Calculated properties

With r²SCAN+U, we obtain for Co2P2O7 in P-1 an electric field gradient Vzz at Co of 9.23 ×10²¹ V/m², an EFG asymmetry parameter η at the Co site of 0.53, a Co quadrupolar coupling constant CQ (absolute value) of 93.8 MHz, a highest Co NQR frequency of 19.5 MHz, an electric field gradient Vzz at P of 6.59 ×10²¹ V/m² and an EFG asymmetry parameter η at the P site of 0.06.

Calculations on CaPr₂B₁₀O₁₉ in C2 with r²SCAN yield an electric field gradient Vzz at Ca of -3.16 ×10²¹ V/m², an EFG asymmetry parameter η at the Ca site of 0.44, a Ca quadrupolar coupling constant CQ (absolute value) of 3.12 MHz and a highest Ca NQR frequency of 0.654 MHz.